- P21/c phase of HfO2, in-plane lattice fixed to the polar phase's (101) plane at +2% biaxial strain, most stable orientation of this phase: PBEsol (remark: not checked against measurements) energy above the polar Pca2_1 film 12.8 meV per formula unit